We ran AM05 on SiGe [P6$_{3}$/mmc] and found that its average volume per atom is 17.5 Å^3/atom.
When Mg$_{2}$CdZnO$_{4}$ [Pm] (ε$_{biax}$ = +1.6% in the (001) plane) is calculated with HSE06@PBE, the calculated electronic band gap is 2.74 eV.
When Ba2BiTaO6 [C2/m] (+0.5% biaxial strain in the (001) plane) is calculated with DFT-PBEsol, the lattice parameter a is 10.45 Å, the b is 6.039 Å, the c-axis lattice parameter is 6.080 Å, the mass per unit volume is 8.087 g/cm^3, the average distance from each atom to its closest neighbor is 2.160 Å and the d$_{min}$(Bi–first shell) is 2.342 Å.
When Na$_{3}$LiMnO$_{3}$ [Cc] is calculated with PBE+U, the total magnetic moment per atom is 0.00 μ_B/atom.
We ran mBJ on Pb$_{2}$HfSnO$_{6}$ [P4/mmm] (5 GPa) and found that its effective mass of electrons is 0.34 m_0.
When Zr$_{2}$PtS$_{2}$Se$_{4}$ [P3m1] is calculated with rev-vdW-DF2, the average volume per atom is 22.8 Å^3/atom.
We ran DFT-r2SCAN on Y$_{3}$ScIn$_{2}$N$_{6}$ [Pmmm] and found that its formation energy from the elements is -1.32 eV/atom.
When LiCuSb [P6$_{3}$mc] is calculated with PET-OMAD-S (machine-learned potential), the formation energy from the elements is -0.29 eV/atom.
We ran DFT-r2SCAN on TiMoSe$_{4}$ [Imma] and found that its formation energy from the elements is -0.82 eV/atom.
We ran DFT-PBE on KBiHf$_{2}$O$_{6}$ [Amm2] (ε$_{biax}$ = +3% in the (001) plane) and found that its calculated electronic band gap is 3.23 eV.
We ran DFT-PBEsol on CaYPS [P4/mmm] (ε$_{biax}$ = -2.4% in the (100) plane) and found that its DOS near E$_{F}$ (about ±0.2 eV) is 0.039 states/eV per atom, its energy relative to the unstrained structure is 13.41 meV atom⁻¹ and its avg. in-plane stress (+ = tension) is -4.010 GPa.
When Mn$_{2}$CoNi [P4/mmm] is calculated with DFT-PBE, the minimum optical phonon frequency ω$_{min}$ at the Γ point (imaginary modes negative) is 189.0 cm-1.